Simulation summary

hybrid DFT (HSE06) run on alpha-Al₂O₃ (space group R3̄c), point defect Ni_Al, charge -2, spin 1/2, about C1 symmetry, nucleus: O with 3 Al at 1.78 to 1.86 Å and 1 Ni at 1.98 Å, 1.98 Å from the atom with the most spin finished: a_iso(¹⁷O) = -9.76 MHz, anisotropic ¹⁷O hyperfine coupling constant b (A∥ = a + 2b) = -2.74 MHz, electric quadrupole interaction constant eQV_zz/h of O-17 = 2.11 MHz, quadrupolar asymmetry parameter η_Q = 0.80, net spin within the atom's Voronoi cell = 0.007 electrons, PAW-sphere s spin population of the atom = 0.001 electrons
r2SCAN on HSE06 geometries run on HfSiO4 (space group I41/amd), Fe on Hf's site, charge 0, spin 3, about C1 symmetry, nucleus: O with 1 Si at 1.64 Å, 1 Fe at 2.11 Å and 1 Hf at 2.24 Å, 2.11 Å from the atom with the most spin (remark: the ground state is unsure; in a test radical the isotropic part was over 25% off the all-electron value) finished: a_iso(¹⁷O) = -12.6 MHz, anisotropic ¹⁷O hyperfine coupling constant b (A∥ = a + 2b) = -1.42 MHz
PBEsol on HSE06 geometries run on monoclinic HfO2 (space group P21/c), Ba on Hf's site, charge -1, spin 1/2, about C1 symmetry, nucleus: O with 3 Hf at 2.05 to 2.12 Å, 2.66 Å from the atom with the most spin (remark: this charge is never the stable one) finished: a_iso(¹⁷O) = -5.00 MHz, anisotropic ¹⁷O hyperfine coupling constant b (A∥ = a + 2b) = -5.72 MHz, electric quadrupole interaction constant eQV_zz/h of O-17 = -0.48 MHz, net spin within the atom's Voronoi cell = 0.035 electrons
PBEsol on HSE06 geometries run on anatase TiO2 (space group I41/amd), Cr on Ti's site, charge +2, spin 1, about Cs symmetry, nucleus: O with 3 Ti at 1.92 to 1.99 Å, 4.35 Å from the atom with the most spin, mean of 2 alike (remark: a lower, rearranged state exists; the ground state is unsure; not a gapped ground state in this method) finished: a_iso(¹⁷O) = -2.55 MHz, anisotropic ¹⁷O hyperfine coupling constant b (A∥ = a + 2b) = -3.75 MHz, electric quadrupole interaction constant eQV_zz/h of O-17 = -0.91 MHz, net spin within the atom's Voronoi cell = 0.047 electrons